Simulation summary

soda niter (NaNO<sub>3</sub>) / r²SCAN / m<sub>e</sub>* (∥ ab) 1.9 m_e / electron effective mass along the c axis 7.0 m_e
trigonal Sr<sub>2</sub>TeCl<sub>2</sub> [P-3m1] / r2SCAN+rVV10 / m<sub>e</sub>* (∥ ab) 0.52 m_e / electron effective mass along the c axis 0.64 m_e
monoclinic ZrSn<sub>2</sub>F<sub>8</sub> [C2/m] / r2SCAN+rVV10 / m<sub>e</sub>* (14° from [10−1]) 0.54 m_e / m<sub>e</sub>* (17° from [101]) 2.4 m_e / electron effective mass along b 11 m_e
orthorhombic Sb<sub>2</sub>O<sub>5</sub> [Pbam] / r²SCAN / a-axis electron effective mass 0.15 m_e / electron effective mass along b 0.18 m_e / electron effective mass along the c axis 0.18 m_e